First-principles data

Task: estimate the r²SCAN+U result for LiMgNiMoO4 in I-4m2.
Answer: magnetic moment per atom 0.00 μB/atom

Q: What does DFT (r2SCAN) give for Ba5NiO2 in P-1 (remark: the magnetic order is undecided)?
A: The magnetic moment per atom is 0.01 μB/atom.

Q: What does DFT (r2SCAN) give for FeNi2Sn3 in Cmmm?
A: The magnetic moment per atom is 0.00 μB/atom.

Task: estimate the DFT (r2SCAN) result for RbKAgO(NO3) in Pca21 (no spin).
Answer: V/N 17.8 A^3/atom

Task: estimate the DFT (r2SCAN) result for triclinic Mg₃FeInN₄ in P1̄.
Answer: magnetic moment per atom 0.00 μB/atom

Q: What does DFT (r2SCAN) give for triclinic SrSiB₂O₆ in P1?
A: The bulk modulus is 83 GPa.

Q: What does DFT (r2SCAN) give for LiTi2Fe2Rh4Sn3 in I4/mmm (remark: the magnetic order is undecided)?
A: The magnetic moment per atom is 0.00 μB/atom.

Task: estimate the PBEsol+DMFT at 600 K with a fixed double counting result for cubic Ti₃Fe₄Ge in Im3̄m (double counting: fixed, bands: pbesol, kelvin: 600).
Answer: minimum of the magnetic-ion character at the VBM and at the CBM (DMFT, 0 if gapless or if the gap is set by a wide band) 0.00 %

Task: estimate the r²SCAN+rVV10 result for cubic PbSn₃Te₄ in Pm3̄m.
Answer: bulk modulus 46 GPa

Task: estimate the hybrid DFT (HSE06) result for rhombohedral ZnGa₄As₄S in R3m.
Answer: magnetic moment per atom 0.00 μB/atom

Task: estimate the DFT (r2SCAN) result for orthorhombic SrLa₂CuO₅ in Pnma.
Answer: V/N 15.7 A^3/atom

Q: What does r²SCAN+rVV10 give for trigonal RuSF₂ in P3₁21?
A: The V/N is 14.1 A^3/atom.

Task: estimate the DFT (r2SCAN) result for the (112) surface of Cs2SbBrCl5 in I41/amd.
Answer: work function Φ 5.24 eV

Q: What does DFT (r2SCAN) give for La3Th2Ga3 in P4/mbm (no spin)?
A: The V/N is 28.8 A^3/atom.

Task: estimate the DFT (r2SCAN) result for hexagonal Mo₃SiC₂ in P6₃/mmc.
Answer: theoretical band gap 0.00 eV

Q: What does HSE06+D3 give for Ti2OSe2 in P63/m (remark: the magnetic order is undecided)?
A: The magnetic moment per atom is 0.00 μB/atom.

Task: estimate the DFT (r2SCAN) result for BaZnO in P4/nmm.
Answer: V/N 20.1 A^3/atom

Q: What does r²SCAN+rVV10 give for triclinic ordered Sb₂Se₂.₅S₀.₅ in P1̄?
A: The crystal density is 5.35 g/cm3, the energy relative to competing phases is 34 meV atom⁻¹ and the energy of cohesion is 3.04 eV atom⁻¹.

Task: estimate the hybrid DFT (HSE06) result for BaBiMgOsO6 in R3.
Answer: maximum atomic magnetic moment μ_max 1.35 Bohr magnetons, volume magnetization μ_0M 0.00 T and min(E_non-FM) − E_FM -29 meV per magnetic atom

Task: estimate the r²SCAN+rVV10 result for monoclinic La₂CoSb₃ in P2₁/m.
Answer: E_form -0.96 eV atom⁻¹

Task: estimate the DFT (r2SCAN) result for Lu3FeCo2C3 in P-4m2.
Answer: shear modulus 72 GPa and modulus of elasticity in tension 185 GPa

Q: What does DFT (r2SCAN) give for triclinic Zr₂TiO₆ in P1̄?
A: The E_form is -3.59 eV atom⁻¹.

Task: estimate the r²SCAN+rVV10 result for orthorhombic Zn₃SnO₅ in Pmn2₁.
Answer: E_form -1.74 eV atom⁻¹

Q: What does hybrid DFT (HSE06) give for triclinic K₃Mn₅Al₂TiO₁₆ in P1?
A: The theoretical minimum vertical gap between the valence and conduction bands is 2.60 eV.